Simulation summary

GLLB-SC gives ZrSe₃ (space group P2₁/m, no. 11) (on the r2SCAN+rVV10 structure) a calculated least direct gap of 1.23 eV.

DFT-LDA gives FeB-type MnB (space group Pnma) a spin moment of Mn of 1.43 μB.